Simulation summary

At the r²SCAN+U level, Ba$_2$V$_3$F$_{10}$ (C2/m) shows a K$_0$ of 71 GPa.
According to r2SCAN meta-GGA, KBa$_2$Al$_2$F$_{11}$ (I4/mmm) has a 2p-projected electron count per F site in the occupied bands of 5.7 and a DOS-weighted average of E − E$_{VBM}$ over occupied F 2p states of -1.30 eV.
At the r2SCAN meta-GGA level, Sr$_6$Bi$_2$Al$_{12}$O$_{27}$ (R3) shows a shortest Al–O bond length of 1.74 Å, a shortest Bi–O bond length of 2.18 Å and a shortest Sr–O bond length of 2.47 Å.
At the r2SCAN meta-GGA level, ZrFe$_4$Zn$_8$ (I4/mmm) shows a ΔH$_f$ of -0.04 eV/atom.